Compound & Case & Functional & Remark & Result \\
\hline
w-AlN & silicon atom occupying a nitrogen lattice site (Si_N), charge +2, spin 3/2, about C3v symmetry, nucleus: N with 4 Al at 1.84 to 1.91 Å, 3.17 Å from the atom with the most spin, mean of 6 alike & DD-PBE0 on HSE06 geometries & - & isotropic ¹⁴N hfcc 3.16 MHz; ¹⁴N dipolar HFCC A_dip (A∥ = A_iso + 2A_dip) 1.24 MHz; C_Q(¹⁴N) 0.22 MHz; net unpaired spin inside the atomic Voronoi polyhedron 0.066 electrons \\
the reaction Ti(CH3)F3* + H* → TiF3* + CH4* on Al-terminated γ-TiAl(110) & - & RPBE//rev-vdW-DF2 & a much lower path may exist & activation barrier with respect to the separately adsorbed reactants 1.18 eV \\
the aqueous cleavage of the Si-Si bond of SiH2(OH)-SiH2PH2 (a cluster model of phosphorus-doped silicon) by HF2⁻ & 3 further explicit waters, etchant at 1 mol/L, associative path & ωB97M-V/C-PCM//B3LYP-D4 & this method missed its lab check; in ωB97M-V/SMD it lies below a neighboring minimum, so is no barrier from that side & free energy of the third transition state (3 hydrogen transfers) relative to the isolated reactants at 25 °C 45.6 kJ mol⁻¹ \\
CH2OH(a) → CH2(a) + OH(a) on the copper (111) surface & - & rev-vdW-DF2 & this method missed its lab check & E_TS − E_IS, with the adsorbed reactant as initial state 0.97 eV \\
an isolated pair of neutral Ni and Ta atoms & lowest electronic state found, the interaction energy over the bare nuclei's repulsion & scalar-relativistic r2SCAN & not checked against measurements; lacks spin-orbit coupling, which matters here & φ(r = 1 Å) 0.00447; φ(r = 1.1 Å) 0.00289; φ(r = 1.2 Å) 0.00184; φ(r = 1.3 Å) 0.00113; φ(r = 1.4 Å) 0.000660; φ(r = 1.5 Å) 0.000348 \\
interstitial Ge in amorphous Si3N4 & total charge 0, sample mean over the set of cells & r2SCAN+rVV10 on r2SCAN geometries & not checked against measurements; a learned potential made the glass; the guest binds to a flaw of the glass in some cells; a lower path may be missing & activation barrier for moving 10 Å from the ground-state site 4.38 eV \\
amorphous Si3N4 with 4.3 NH2 and 4.3 NH per 100 Å² of surface & reaction N-H* + Ge2H6 → N-GeH3* + GeH4, surface cell area 1.16 nm² & r2SCAN+rVV10 & this method missed its lab check on barriers; its edge-sharing tetrahedra may be unusually reactive; one patch of a glass that a learned potential made; the slab has a lower form & E_a from the adsorbed state 1.52 eV; TS energy relative to separated reactants 1.02 eV \\
dissociation of SiFBr2I into SiFBr2 and I in the gas phase & - & B2GP-PLYP-D3(BJ)//ωB97X-D3(BJ) & not checked against measurements & BDE(0 K) 3.08 eV \\
amorphous InGaZnO4 of low density (5.24 g/cm³) & O atom (neighbours Ga at 1.89 Å (which has 4 O), Ga at 1.96 Å (4 O), Ga at 2.01 Å (4 O); 1.77 Å from the defect) at an O vacancy (charge +2; the missing O was bonded to 2 Ga and 1 Zn; nearest metals Ga at 1.8 Å, Ga at 2.0 Å, Zn at 2.3 Å, Zn at 3.0 Å and Zn at 3.7 Å) & r2SCAN & such values missed their lab check; a learned potential made the glass; includes a lasting rearrangement of the glass & electric quadrupole coupling constant C_Q of the O-17 nucleus 6.41 MHz; EFG tensor asymmetry 0.67 \\
dried amorphous SiO2 substrate with exposed, strained silicon sites and 1.4 × 10¹⁴ free OH groups per cm² & Hf atom (in C3H9HfO3; bonded to 3 O, and to 3 O of the surface) of reacted Hf(OMe)4 (split into C3H9HfO3 (on O and Si) and CH3O (on Si)), adsorbed at an areal density of 0.69/nm² & HSE06 ΔSCF on r2SCAN+rVV10 geometries & not checked against measurements; one small patch, and a learned potential made the glass; the surface is metastable, as it has a lower form; other products may be lower; less sure for a transition metal in a compound & core-level Hf 4f7/2 binding-energy shift (relative to Hf bonded to 4 O in gaseous Hf(OMe)4) 0.29 eV \\
the aqueous reaction HOCl + GeH2(SiH3)2 → HCl + GeH2(SiH3)(OSiH3) & undissociated molecules at 1 mol/L in pure water, no explicit solvent & ωB97M-V/C-PCM//B3LYP-D4 & checked against only a few measurements & Gibbs free energy change for the reaction at 25 °C -334.5 kJ mol⁻¹ \\
beryllium–argon neutral-atom pair in isolation & unrestricted formalism, lowest electronic state obtained & scalar-relativistic r2SCAN & - & difference between the numbers of majority- and minority-spin electrons at 0.07 Å 4; difference between the numbers of majority- and minority-spin electrons at 0.1 Å 4; difference between the numbers of majority- and minority-spin electrons at 0.125 Å 2; difference between the numbers of majority- and minority-spin electrons at 0.15 Å 2; difference between the numbers of majority- and minority-spin electrons at 0.2 Å 2; difference between the numbers of majority- and minority-spin electrons at 0.25 Å 2 \\